Computed values

| crystal | space group | theory | mn* parallel to the (001) plane [m₀] | effective electron mass in the c direction [m₀] |
|---|---|---|---|---|
| tetragonal Li4OCl2 | I4/mmm | r²SCAN | 0.54 | 0.60 |
| CdTl2SnPo4 | I-42m | r2SCAN+rVV10 | 0.16 | 0.12 |